[r²SCAN] amorphous-phase InGaZnO4, H atom (of a hydroxyl; nearest O at 0.980 and 2.10 Å; its O has Zn at 1.98 Å (which has 4 O), In at 2.20 Å (6 O), In at 2.46 Å (6 O)) at interstitial H (charge +1; as a hydroxyl; nearest metals Zn at 2.4 Å, In at 2.7 Å, In at 2.9 Å, Zn at 2.9 Å and In at 2.9 Å) (remark: such values missed their lab check, which had only other elements; a learned potential made the glass; includes a lasting rearrangement of the glass): ²H quadrupole coupling constant C_Q = 0.253 MHz, η (EFG) = 0.01
[r2SCAN on r2SCAN+rVV10 geometries] bare Si(100) slab with p(2×2) dimer buckling, reacted GeCl4 (split into Cl2Ge (on Si) and 2 × Cl (on Si)), coverage 0.85 per nm² (remark: other products may be lower): vacuum-level shift upon adsorption (vs. the adsorbate-free surface) = -0.17 eV
[transition-state theory on ωB97M-V//r2SCAN+rVV10] amorphous SiO2 with 4.1 OH/nm², reaction W(CO)6 → W(CO)5* + CO at a full inhibitor layer of (dimethylamino)trimethylsilane (bound by SiMe3(NMe2) + H* → SiC3H9* + C2H7N; 2.8 per nm²), less one molecule per cell,, 1.45 nm² cell, gas at 10 Pa (remark: not checked against measurements; one patch of a glass that a learned potential made; the slab has a lower form; with estimated vibrations): log10 of the net turnover frequency in s⁻¹ at 150 °C, neglecting competing reactions = -12.0, log10 of the net turnover frequency in s⁻¹ at 250 °C, neglecting competing reactions = -9.8, log10 of the net turnover frequency in s⁻¹ at 350 °C, neglecting competing reactions = -8.3
[harmonic transition-state theory on RPBE//rev-vdW-DF2] dissociation of adsorbed RuO3(OH) into adsorbed RuO4 and H on Ru(10-11) (remark: a bond is so stretched that an adsorbate may be little more than its pieces; the barrier may be far too high, as the path may not begin at the reactant's lowest pose): log10 of the forward rate constant in s⁻¹ at 200 °C = -1.0, log10 of the forward rate constant in s⁻¹ at 300 °C = 1.5, log10 of the forward rate constant in s⁻¹ at 400 °C = 3.3